DFT results

formula, symmetry, system, functional, "adsorption energy of O by a learned potential, which relaxed the structure [eV]", "adsorption energy of OH by a learned potential, which relaxed the structure [eV]", "adsorption energy of OOH by a learned potential, which relaxed the structure [eV]"
LiNiO2, P21/c, (111) surface, "learned potential, on a structure that it relaxed and DFT didn't", 3.48, 1.39, 4.59